Calculated properties

crystal & symmetry & method & average distance from the Cl site to its first coordination shell [Å] \\
\hline
monoclinic PNO₂Cl₆ & C2/m, monoclinic & rVV10 & 2.193 \\
monoclinic K₂InCl₅ & C2, monoclinic & HSE06 & 2.470 \\